According to DD-r2SCAN, the fluorine-vacancy pair (FO–VLa) in rhombohedral lanthanum aluminium oxide in R-3c, no. 167 (minimum-energy configuration at every charge state) (remark: not checked against measurements) has a transition level above valence band (-1/-2) of 1.09 eV.

According to HSE06, W on Ge's site in diamond-cubic Ge in Fd-3m (at the measured lattice, charge 0, spin 1, about Td symmetry, nucleus: W with 4 Ge at 2.48 Å, part of the defect and with the most spin) (remark: transition-metal guests' couplings missed their lab check; much of the isotropic part may be the PAW potential's error; the PAW potential made test molecules' isotropic parts too large; the orbital term is left out, and may be large; the isotropic part lacks core polarization; in a test radical the isotropic part was over 25% off the all-electron value) has a principal ¹⁸³W hyperfine value (smallest in size) of -39.2 MHz, a principal ¹⁸³W hyperfine value (middle in size) of -39.2 MHz and a principal ¹⁸³W hyperfine value (largest in size) of -39.2 MHz.

According to harmonic transition-state theory on optB88-vdW//rev-vdW-DF2, the reaction SiH3Cl* → SiH3* + Cl* on Si-terminated PtSi(011) (axes b < a < c) precovered with 17.7 Pt per nm² (surface cell area 1.58 nm²) (remark: the same calculation in rev-vdW-DF2 missed its lab check on clean surfaces' barriers; the path may rise further; only an estimate, as no saddle converged; further bonds break past the saddle) has a log10 of the reaction probability per collision from the gas (300 °C) of 0.0.

At the HSE06 level, Te on As's site next to a vacancy of Ga in zinc-blende GaAs in F-43m (charge 0, spin 1, about C3v symmetry) (remark: the ground state is unsure; probably depends on the cell's size) shows a net spin on all the As atoms of 1.73 electrons, a net spin on all the Ga atoms of 0.25 electrons and a net spin on all the Te atoms of 0.02 electrons.

At the r²SCAN level, an O atom (bonded to 3 In and 1 Zn; 3.66 Å from the defect) at an O vacancy with one H 2.1 Å away (charge -1; as H on metal; the missing O was bonded to 2 In and 1 Ga; the metals nearest to the vacant site are Ga at 1.5 Å, In at 1.7 Å, In at 2.3 Å, Ga at 3.8 Å and In at 3.9 Å) in amorphous In-Ga-Zn oxide (In:Ga:Zn = 2:1:1) (remark: such values missed their lab check; a learned potential made the glass; metals trap two of the electrons, and in HSE06 such forms are almost never as stable as charge +1; the sign means little, as η is near 1) shows a quadrupole coupling C_Q of ¹⁷O of -2.97 MHz and a field-gradient asymmetry η of 0.97.

According to PBEsol, the band of the bend of OH bonded to Si (mixed with the Si-O stretch of OH bonded to Si; motion of the slab's own bonds; the higher in wavenumber of 2 such; one mode per cell) at the reacting site after the step Hf-O-H* + TiCl4 → Hf-O-TiCl3* + HCl (earlier: HfCl4 binds at O-H and loses Cl as HCl, then H2O replaces the grafted group's Cl with OH, releasing HCl (three times)) on α-cristobalite SiO2(101) surface with 4.9 single silanol groups per nm² (cell area 1.6 nm²) (remark: not checked against measurements; the product may have lower forms) has an infrared intensity (per cell, field normal to the surface) of 6.4 km/mol.

At the r2SCAN+rVV10 level, wz-Zn0.67Mg0.33O with Zr and compensating vacancies on 4.17% and 4.17% of the cation lattice sites, respectively (zero stress, single Zn28Mg16Zr2O48 SQS, homogeneous polarization switching via the nonpolar h-BN-like phase) shows a mean travel of the anions relative to the cations of 0.962 Å and an effective charge of an anion over its travel of -1.99 e.

According to LDA, Al-Nb co-doped Pbcn HfO2 (6.25 cat.% Al, 6.25 cat.% Nb) (Hf28Al2Nb2O64 SQS supercell, one configuration, matched to the polar phase's (001) plane at 0% biaxial strain, own lowest-energy orientation) (remark: not checked against measurements) has a calculated band gap (counting any defect levels) of 3.5 eV.

At the LAK on r2SCAN geometries level, an O atom (bonded to 4 Zn; 3.10 Å from the defect) at interstitial H (charge +1; as a hydroxyl; nearest metals Zn at 2.4 Å, Ga at 2.5 Å, Zn at 2.6 Å, Ga at 2.6 Å and Zn at 2.8 Å) in non-crystalline Ga-Zn oxide of metal composition Ga:Zn = 1:5 (remark: such values missed their lab check; a learned potential made the glass) shows a quadrupole coupling C_Q of ¹⁷O of -2.08 MHz.

According to rev-vdW-DF2, the band of the rock of CH3 bonded to Si (the 3rd highest in wavenumber of 3 such; one mode per cell) at the reacting site after the step SiMe3(NMe2) → SiMe3* + NMe2* on clean Al(111) surface (cell area 1.1 nm²) (remark: not checked against measurements; the product may have lower forms) has an infrared intensity (per cell, field normal to the surface) of 0.0 km/mol.

At the r2SCAN-D4/SMD//B3LYP-D4 level, the rupture of the Si–N bond of Si(NH2)2(OH)-NH2 (a molecular model of silicon nitride) by the OH⁻ anion together with the N(CH3)4⁺ cation in water (3 additional explicit water molecules, 1 M preassociated etchant, associative pathway) (remark: this method missed its lab check; the change with temperature is unreliable; ωB97M-V's Si-N barriers are far below those from measured etch rates) shows a log10 of the Eyring rate per bond in s⁻¹ (80 °C, 1 mol/L of preassociated etchant) of 2.5.

At the PBEsol ΔSCF on HSE06 geometries level, an O atom (bonded to 2 Si at 1.61 to 1.62 Å with an angle of 138°; 3.8 Å from the defect's centre; 0.3 Å into the Si from the interface) at C on Si's site with added H (charge 0; spin moment 1 μB; 3.7 Å into the Si from the interface) in a stack of SiO2 layer on the (001) surface of silicon (remark: atoms' shifts narrowly missed their lab check; one small model of the interface; the mean of any spin-split line; includes this model's interface dipole) shows a core-level O 1s binding-energy shift (relative to the mean line inside the amorphous SiO2 without the defect) of -1.02 eV.

According to r2SCAN+rVV10//rev-vdW-DF2, the dissociation of adsorbed CH3CH2OH into adsorbed CH3CH2O and H on PF3-precovered Rh(111) (3.0 PF3 per nm²) (surface cell area 1.01 nm²) (remark: not checked against measurements; the slab's lower magnetic state isn't used) has a reaction energy (each species adsorbed separately) of -0.28 eV.

At the rev-vdW-DF2 level, HCOOH(ad) on a Mo(110) slab preloaded with 2.3 acac ligands per nm² (1.75 nm² cell, acac: acetylacetonate) (remark: the layer has a lower arrangement that the search missed) shows a shortest bond from adsorbate O to surface Mo of 2.15 Å, a shortest bond from adsorbate C to surface Mo of 2.34 Å, a longest O-C bond length within the adsorbate of 1.46 Å, a C-H bond length within the adsorbate of 1.10 Å and a O-H bond length within the adsorbate of 0.98 Å.

At the LDA level, perovskite-structured KTaO3 ((111) film at +2% biaxial strain, space group Cm, pseudocubic axes a ≤ b ≤ c, single domain at 0 K and fixed strain) (remark: the same calculation in r2SCAN+rVV10 missed its lab check; functionals disagree on how polar it is; the cell is polar, so this may be a frozen ferroelectric's response; the soft mode is very sensitive to the pseudopotentials) shows a permittivity between fields of ±1 MV/cm (normal to the film) of 188, a polarization induced by 1 MV/cm (normal to the film, in the stiffer sense) of 16.55 μC/cm² and an energy density stored at 1 MV/cm (normal to the film, in the stiffer sense) of 6.10 J/cm³.

According to r²SCAN, wurtzite ZnS with Ca on 8.33% of the cation sites (stress-free, one quasi-random Zn44Ca4S48 cell, single domain) (remark: not checked against measurements) has a piezoelectric constant e33 of 0.52 C/m², a piezoelectric constant e31 of -0.20 C/m², a piezoelectric constant e15 of -0.12 C/m² and a piezoelectric constant e31,f of a clamped film of -0.42 C/m².